Calculated properties

Within SevenNet-l3i5 (machine-learned potential), ordered Hf₁.₅Ti₀.₅CO (space group P3̄m1) is found to have a ΔE_f of -1.73 eV per atom. Within SevenNet-l3i5 (machine-learned potential), the Co-Ag compound Co₄Ag₃ (space group R3̄m) is found to have a ΔE_f of 0.23 eV per atom. Within r²SCAN, HfTa₄CN₄ (space group R3m) is found to have a ΔE_f of -1.15 eV per atom. Within HSE06, the Zr-Pt-Co compound ZrPt₅Co₂ (space group I4/mmm) (ferromagnetic order) is found to have a ΔE_f of -0.84 eV per atom. SrMg₂PbGe (strontium magnesium lead germanide) (space group I4mm) was studied in PET-MAD-S 1.6 (machine-learned potential), where its ΔE_f equals -0.49 eV per atom. Within GGA-PBEsol, Sc₂MnS (scandium manganese sulfide) (space group Cmcm) is found to have a ΔE_f of -0.96 eV per atom. Within r²SCAN, LaPtAuPb2 (space group P4/nmm) is found to have a ΔE_f of -0.60 eV per atom. Mn2CoPt2Pd3 (space group Amm2) was studied in mBEEF (remark: doubtful: it includes the strain energy of another functional's geometry), where its ΔE_f equals -0.43 eV per atom.